Simulation summary

With rev-vdW-DF2//r2SCAN+rVV10, we obtain for initially bare AlN(10-10), after adsorbing 9.7 HBr per nm² (0.93 nm² cell) (remark: a rebuilt layer, which a real surface needn't reach) a shift of the vacuum level from the unmodified surface (against the potential deep in the slab) of 2.56 eV. With transition-state theory on rev-vdW-DF2//r2SCAN+rVV10, we obtain for the reaction SiMe3(NMe2) → C5H14NSi* + H* (by C-H scission; SiMe3(NMe2) = (dimethylamino)trimethylsilane) on Ru(0001) slab carrying a complete H adlayer in the fcc hollows (1.01 nm² cell, gas at 10 Pa) (remark: this method missed its lab check on sticking probabilities; a structure isn't fully relaxed; another reaction may be faster; the saddle may be that of another motion) a Arrhenius activation energy of the reaction from the adsorbed state (250 °C) of 1.24 eV, a log10 of the rate constant of the reaction from the adsorbed state in s⁻¹ (250 °C) of 0.1, a log10 of the reverse rate constant in s⁻¹ (250 °C) of 10.2 and a log10 of the reaction probability per collision (250 °C) of -11.9. With r2SCAN+rVV10, we obtain for the reaction C2H4(g) → C2H4* (addition to dangling bonds; one C atom bonds to each site) at the two atoms of one dimer (bare Si and bare Si) on otherwise H-terminated Si(001)-(2×1) (2.36 nm² cell) (remark: this method missed its lab check on barriers) an activation barrier (from the adsorbed state) of 0.07 eV, a transition-state energy (relative to the separated reactants) of -0.60 eV and a reverse barrier of 1.82 eV. With ωB97M-V/SMD//B3LYP-D4, we obtain for the aqueous cleavage of the Ga-O bond of Ga(OH)2(H2O)-OSn(OH)3 (a cluster model of an oxide of In, Ga, Zn or Sn, such as IGZO or ITO) by acid hydrolysis with H3O⁺ (3 further explicit waters, etchant at 1 mol/L, hydrolysis) (remark: this method missed its lab check; the metal has fewer neighbors than in many solids, so may react far more easily than its film; the metal may hold too few waters; ωB97M-V's barriers on metals are below measured ones; forms with a further bridge, which can be much lower, were left out) a gas-phase electronic part of the Gibbs energy barrier at 25 °C of 38.8 kJ/mol, a continuum solvation part of the Gibbs energy barrier at 25 °C of 10.3 kJ/mol, a zero-point part of the Gibbs energy barrier at 25 °C of -0.3 kJ/mol, a thermal enthalpy part of the Gibbs energy barrier at 25 °C of -5.8 kJ/mol and an entropic (-TΔS) part of the Gibbs energy barrier at 25 °C of 10.8 kJ/mol. With ωB97X-D3(BJ), we obtain for the gas-phase reaction Hf(CH3O)(MeCp)2(CH3) + cyclo[NHSiH2NHSiH2] → Hf(cyclo[NSiH2NHSiH2])(CH3O)(MeCp)2 + CH4 (second reactant: a molecular model of a silazane ring of two Si; surface modeled: silicon nitride) a Hf-C distance (reacting bond in the first reactant) of 2.27 Å, a Hf-C Mayer bond order (reacting bond in the first reactant) of 1.07 and a Hirshfeld charge on the Hf in the first reactant of 0.56 e. Calculations on the elementary step C2* → 2C* on the (110) facet of Mo with harmonic transition-state theory on optB88-vdW//rev-vdW-DF2 (remark: the same calculation in rev-vdW-DF2 missed its lab check on barriers) yield a log10 of the forward rate constant in s⁻¹ (200 °C) of -5.2, a log10 of the forward rate constant in s⁻¹ (300 °C) of -1.9, a log10 of the forward rate constant in s⁻¹ (400 °C) of 0.4 and a log10 of the backward rate constant in s⁻¹ (300 °C, per site at unit coverages) of -0.6. Calculations on a surface O atom (bonded to Hf, and to Hf of the adsorbate; level with the adsorbate-free surface's top heavy atom) beside the adsorbed product of the step (O)2Hf(C5H5)(NMe2)* + H2O → (O)2Hf(C5H5)(OH)* + HNMe2 (earlier: HfCp(NMe2)3 binds at O-H and loses NMe2 as HNMe2, then the grafted group loses NMe2 as HNMe2 to another O-H) on (-111)-oriented monoclinic HfO2 after surface hydroxylation (2.3 × 10¹⁴ terminal and 2.3 × 10¹⁴ bridging OH groups/cm²) (coverage 0.76 per nm²) with r2SCAN ΔSCF on r2SCAN+rVV10 geometries (remark: its lab check passed, but had no case like this; the product may have lower forms) yield a core-level O 1s binding energy (from the vacuum level of the adsorbate-free surface, calibrated to one measured line) of 534.45 eV, a core-level O 1s binding-energy shift (relative to the substrate's own line) of -0.75 eV, an initial-state part of the O 1s shift (relative to the substrate's own line) of -0.77 eV and a final-state (screening) part of the O 1s shift (relative to the substrate's own line) of 0.02 eV. Calculations on NH3* + O* → NH2* + OH* on Si-terminated NbSi2(10-12) with rev-vdW-DF2 (remark: not checked against measurements; the surface itself rearranges) yield a reaction energy (each species adsorbed separately) of -0.18 eV. Calculations on SiI4 on fluorinated α-Al2O3(0001) with 15.3 bridging F/nm² (coverage 0.73 per nm², intact) with HSE06-D3//r2SCAN+rVV10 (remark: not checked against measurements) yield an adsorption energy (negative if bound) of -0.72 eV. With RPBE//r2SCAN+rVV10, we obtain for the reaction AlMe3 → AlMe2* + Me* (AlMe3 = trimethylaluminium) on bare Cu(111) surface (0.88 nm² cell) (remark: r2SCAN+rVV10 missed its lab check on barriers; a lower path may exist) an activation barrier (from the adsorbed state) of 0.18 eV and a transition-state energy (relative to the separated reactants) of 0.56 eV. With harmonic transition-state theory on RPBE//rev-vdW-DF2, we obtain for the surface reaction AlCl3I* → AlCl3* + I* on the Al-terminated γ-TiAl(110) surface a log10 of the forward rate constant in s⁻¹ (200 °C) of 3.6, a log10 of the forward rate constant in s⁻¹ (300 °C) of 5.1, a log10 of the forward rate constant in s⁻¹ (400 °C) of 6.1 and a log10 of the backward rate constant in s⁻¹ (300 °C, per site at unit coverages) of 0.7. Calculations on the reconstructed clean β-Si3N4(0001) surface after replacement of 2.0 N atoms per nm² with 3 F each (1.50 nm² cell) with r2SCAN+rVV10 (remark: a rebuilt layer, which a real surface needn't reach; from a provisional projection) yield a mean ICOHP of the intact back bonds to N before the modification (surface Si bonded to 1 F of the added atoms) of -7.50 eV and a mean ICOHP of the intact back bonds to N after the modification (surface Si bonded to 1 F of the added atoms) of -8.12 eV.